Calculations on neutral antisite Al on the Ga sublattice (AlGa) (site 2 of 3) in ordered CuGa0.75Al0.25O2 (P2/m, monoclinic) (cell size N_atoms = 32) with optB88-vdW yield a calculated largest Eg near the Fermi energy of 1.353 eV and a calculated electronic gap between occupied and empty levels of 1.353 eV. Calculations on niobium pentoxide (Pbam, orthorhombic) with BLYP yield a harmonic average of the effective mass of holes over crystal directions of 5.091 m₀. Calculations on the (10-10) surface of Zr3IrGa5 (P-62m) (5.7 Å film) with BEEF-vdW (remark: doubtful: it includes the strain energy of another functional's geometry) yield a surface energy of 1.54 J/m2. Calculations on a Ta-for-Nb substitution (TaNb) in Al3Ru6NbTi2 (P-3m1, trigonal) (sublattice concentration 1/4) with BEEF-vdW (remark: doubtful: it includes the strain energy of another functional's geometry) yield an energy of substitution of -0.27 eV.